| compound | system | functional | remark | result |
|---|---|---|---|---|
| gas-phase reaction Al(CH3CH(CH2)CH3)2Br → Al(CH3CH(CH2)CH3)(CH3)Br + CH3CHCH2 | - | r2SCAN-D4//PBE0-D3(BJ) | not checked against measurements | ΔH_r(T = 298 K) 79.2 kJ mol⁻¹ |
| initially bare TiN(100), then modified (N replaced by 2 O: 1.4 per nm²) | recoil ejection of TiO from the surface, kick along the outward normal to the group TiO as a whole, which has 4 Ti-N and 1 Ti-O bonds to the surface and whose Ti lies 1.65 Å below the highest atom, 0.71 nm² cell at 0 K, one trajectory after a recoil of 7.51 eV | r2SCAN molecular dynamics | - | F_restoring on TiO at t = 12.66 fs 3.53 eV/Å; F_restoring on TiO at t = 23.31 fs 3.91 eV/Å; F_restoring on TiO at t = 39 fs 3.40 eV/Å; F_restoring on TiO at t = 58.65 fs 1.76 eV/Å; F_restoring on TiO at t = 86.72 fs 0.98 eV/Å; F_restoring on TiO at t = 123.21 fs 0.54 eV/Å |